Simulation summary

Calculations on CaIn$_2$NbTi$_2$ (space group P4/mmm) with r2SCAN yield a formation energy of -0.3 eV per atom.

Calculations on MoCrC2 (space group P-6m2) (spin-orbit: if heavy) with phonons alone in r2SCAN, at 300 K yield an intrinsic (phonon-limited) resistivity ρ at room temperature of 11.15 μΩ cm and an electron MFP at room temperature (r²SCAN, incl. SOC correction if any) of 15.5 nm.

Calculations on TaP (space group P-6m2) with r2SCAN yield a shear modulus of 132 GPa and an elastic modulus of 329 GPa.

Calculations on a (110)-oriented GeHg$_2$Se$_4$ surface (space group I$\bar{4}$2m) with r2SCAN+rVV10 yield a surface formation energy of 0.4 J/m^2.

With Kwant, on bands from HSE06 with spin-orbit coupling, we obtain for AsGaInP (space group I2$_1$2$_1$2$_1$) (donors: 5, acceptors: 5, bias: 0.3) a tunnel current density J$_{tun}$ at a reverse voltage of 0.3 V of 5 log₁₀ of A/cm², an area-specific tunnel resistance at V = 0 of -5 log₁₀ of Ω cm² and a forward-bias peak tunneling current of 3.6 log₁₀ of A/cm².

Calculations on Cu$_2$GeHgS$_3$Se (space group Cm) with r2SCAN yield a formation energy of -0.4 eV per atom.

Calculations on Cu$_2$SSiTe$_3$Zn (space group Cm) with HSE06 yield a computed bandgap of 1.1 eV.

Calculations on CoNb$_2$O$_5$Ta (space group Amm2) with r2SCAN+U (remark: the magnetic order is undecided) yield a max. atomic moment of 2.41 μB, a magnetic polarization J of 0.25 T, an absolute spin polarisation at the Fermi level of 22 % and an E(lowest non-FM order) − E(FM) of 4 meV per magnetic atom.